Computed values

Calculations on a Si atom (bonded to 3 C and N) of intact adsorbed SiMe3(NMe2) on bare β-Si3N4(10-10) (coverage 0.76 per nm²) with r2SCAN+rVV10 (remark: a bond of the surface opens) yield a shortest Si-C bond distance of 1.84 Å, a longest Si–C bond of 1.87 Å, a bond distance R(Si–N) of 1.90 Å and a perpendicular height above the outermost heavy atom of the adsorbate-free substrate of 3.3 Å.

Calculations on a Si atom (in C3H9Si; bonded to 3 C, and to O of the surface) of reacted SiMe3Cl (split into C3H9Si (on O) and Cl (on In)) on hydroxylated bixbyite In2O3(111), with 3.4 bridging OH per nm² (coverage 0.56 per nm²) with r2SCAN+rVV10 (remark: other products may be lower) yield a shortest Si-C bond distance of 1.87 Å, a longest Si–C bond of 1.88 Å, a d(Si–O_surf) of 1.64 Å and a perpendicular height above the outermost heavy atom of the adsorbate-free substrate of 2.0 Å.